Calculated properties

CH3-terminated amorphous SiO2 (4.1 Si-CH3 nm⁻²), O atom (in a molecule with no bond to the surface; bonded to C and Si; one of 3 alike) of intact adsorbed Si(nPr)(OMe)3, coverage = 0.69/nm2
functional: r²SCAN ΔSCF on r²SCAN+rVV10 geometries
remark: not checked against measurements; one small patch, and a learned potential made the glass
core-level O 1s binding-energy shift (relative to O bonded to C and Si in gaseous Si(nPr)(OMe)3): -0.62 eV
initial-state part of the O 1s shift (relative to O bonded to C and Si in gaseous Si(nPr)(OMe)3): -0.04 eV
final-state (screening) part of the O 1s shift (relative to O bonded to C and Si in gaseous Si(nPr)(OMe)3): -0.58 eV

amorphous Si3N4 with areal densities of 4.3 × 10¹⁴ NH2/cm² and 4.3 × 10¹⁴ NH/cm², O atom (in C5HF6O2, which has no bond to the surface; bonded to C; accepting an H bond from N; one of 2 alike) of reacted hexafluoroacetylacetone (enol) (split into C5HF6O2 (with no bond to the surface) and H (on N)), coverage = 0.86/nm2
functional: PBEsol ΔSCF on r²SCAN+rVV10 geometries
remark: not checked against measurements; one small patch, and a learned potential made the glass; the surface is metastable, as it has a lower form; other products may be lower
core-level O 1s binding-energy shift (relative to O bonded to C in gaseous Hhfac): -3.67 eV

non-crystalline InGaZnO4 formed by cooling at 270 kelvin per picosecond, O atom (of a hydroxyl; neighbours Zn at 1.97 Å (which has 4 O), In at 2.29 Å (6 O), In at 2.50 Å (6 O); H at 0.987 Å; 0.99 Å from the defect) at interstitial H (charge -1; as a hydroxyl; nearest metals Zn at 2.2 Å, Zn at 2.3 Å, In at 2.5 Å, In at 2.6 Å and In at 2.7 Å)
functional: LAK ΔSCF on r²SCAN geometries
remark: a learned potential made the glass; metals trap two of the electrons, and in HSE06 such forms are almost never as stable as charge +1; includes a lasting rearrangement of the glass; without the cell's charged background, about 0.2 eV higher per unit of positive charge
O 1s BE shift vs. mean O BE of the defect-free film: 1.22 eV

Ga2O3 in the amorphous state, O atom (of a hydroxyl; neighbours Ga at 1.88 Å (which has 4 O), Ga at 1.99 Å (5 O); H at 0.983 Å; 0.98 Å from the defect) at interstitial H (charge +1; as a hydroxyl; nearest metals Ga at 2.4 Å, Ga at 2.5 Å, Ga at 2.7 Å, Ga at 3.1 Å and Ga at 3.3 Å)
functional: HSE06 ΔSCF on r²SCAN geometries
remark: a learned potential made the glass; includes a lasting rearrangement of the glass; without the cell's charged background, about 0.2 eV higher per unit of positive charge
O 1s BE shift vs. mean O BE of the defect-free film: 1.26 eV

amorphous mixed oxide of indium, gallium and zinc in the atomic proportions 4:2:3, O atom (neighbours Zn at 1.94 Å (which has 4 O), Zn at 2.00 Å (5 O), Zn at 2.01 Å (5 O), In at 2.13 Å (5 O); 3.88 Å from the defect) at interstitial H (charge -1; as H on metal; nearest metals In at 1.7 Å, In at 2.1 Å, Zn at 2.9 Å, Ga at 3.0 Å and In at 3.1 Å)
functional: LAK ΔSCF on r²SCAN geometries
remark: not checked against measurements; a learned potential made the glass; usually not the lowest form at this charge; without the cell's charged background, about 0.2 eV higher per unit of positive charge
O 1s BE shift vs. mean O BE of the defect-free film: -0.75 eV

amorphous mixed oxide of indium, gallium and zinc in the atomic proportions 1:3:6, O atom (of a hydroxyl; neighbours Zn at 1.97 Å (which has 4 O), In at 2.15 Å (5 O); H at 0.970 Å; 0.97 Å from the defect) at interstitial H (charge +1; as a hydroxyl; nearest metals Zn at 2.5 Å, In at 2.5 Å, Zn at 2.8 Å, In at 2.8 Å and Zn at 2.8 Å)
functional: HSE06 ΔSCF on r²SCAN geometries
remark: a learned potential made the glass; without the cell's charged background, about 0.2 eV higher per unit of positive charge
O 1s BE shift vs. mean O BE of the defect-free film: 0.87 eV

amorphous mixed oxide of indium, gallium and zinc in the atomic proportions 5:1:3, O atom (of a hydroxyl; neighbours Zn at 2.04 Å (which has 4 O), Zn at 2.11 Å (4 O), In at 2.30 Å (5 O); H at 0.991 Å; 0.99 Å from the defect) at an O vacancy holding two H (charge +2; as one H on metal and a hydroxyl; the missing O was bonded to 2 In and 1 Zn; nearest metals In at 2.0 Å, In at 2.1 Å, Zn at 2.3 Å, In at 3.2 Å and Zn at 3.3 Å)
functional: HSE06 ΔSCF on r²SCAN geometries
remark: a learned potential made the glass; without the cell's charged background, about 0.2 eV higher per unit of positive charge
O 1s BE shift vs. mean O BE of the defect-free film: 1.47 eV

SiO2 on the (001) surface of Si0.75Ge0.25 constrained in plane to the silicon lattice, O atom (bonded to 2 Si at 1.63 to 1.64 Å with an angle of 146°; 2.6 Å from the defect's centre; 4.5 Å into the amorphous SiO2 from the interface) at an O vacancy (charge 0; 3.0 Å into the amorphous SiO2 from the interface) in a stack
functional: r²SCAN ΔSCF on HSE06 geometries
remark: atoms' shifts narrowly missed their lab check; one small model of the interface; the alloy is an ordered stand-in
ΔBE (O 1s, same atom, with defect minus without): -0.29 eV

Ir(111), with a quarter layer of O in fcc hollows (2×2), O atom (in OH; bonded to H, and to Ir of the surface; accepting an H bond from O) of reacted H2O2 (split into 2 × OH (on Ir)), coverage 0.98 per nm²
functional: r²SCAN ΔSCF on r²SCAN+rVV10 geometries
remark: not checked against measurements; other products may be lower
ΔBE(O 1s) vs. O bonded to H and O in H2O2(g), adsorbate-free work function added: -5.04 eV
initial-state part of the O 1s shift (relative to O bonded to H and O in gaseous H2O2, after adding the adsorbate-free surface's work function): -0.76 eV
final-state (screening) part of the O 1s shift (relative to O bonded to H and O in gaseous H2O2, after adding the adsorbate-free surface's work function): -4.28 eV

anatase TiO2 (I4_1/amd), Y-F pair (Y(Ti)–F(O)), charge 0, atom: O with 2 Ti at 1.91 to 1.92 Å and 1 Y at 2.23 Å, 2.2 Å from the defect
functional: PBEsol ΔSCF on r²SCAN geometries
remark: such values missed their lab check
O 1s binding energy shift with respect to the pristine bulk: -0.22 eV

bare W(110) surface, O atom (in CO; bonded to C, and to W of the surface) of reacted tricarbonyl(1,3-cyclohexadiene)ruthenium (split into C8H8O2Ru (on W) and CO (on W)), coverage = 0.88/nm2
functional: PBEsol ΔSCF on r²SCAN+rVV10 geometries
remark: not checked against measurements; other products may be lower
core-level O 1s binding-energy shift (relative to O bonded to C in gaseous Ru(chd)(CO)3, after adding the adsorbate-free surface's work function): -3.11 eV

Si(100)-(2×1):H with H–Si–Si–H dimers, O atom (bonded to 2 Si of the surface; accepting an H bond from O) of reacted H2O2 (split into O (on Si) and H2O (with no bond to the surface)), coverage = 0.85/nm2
functional: HSE06 ΔSCF on r²SCAN+rVV10 geometries
remark: not checked against measurements; other products may be lower
O 1s XPS chemical shift vs. O bonded to both H and O in the free H2O2 molecule: -4.79 eV